First-principles data

PdO2 (space group P63mc) was studied in rev-vdW-DF2 (remark: doubtful: two programs disagree under rev-vdW-DF2), where its κ_L,c(300 K) equals 3.337 W/(m K).